Calculations on As$_4$Te$_5$ (P2$_1$/m) (at 1.5 GPa) with r²SCAN+D3(BJ) yield a volume of 30.5 Å³/atom.
Calculations on Ga4BPAs4 (Imm2) with PBEsol yield a volume of 20.2 Å³/atom.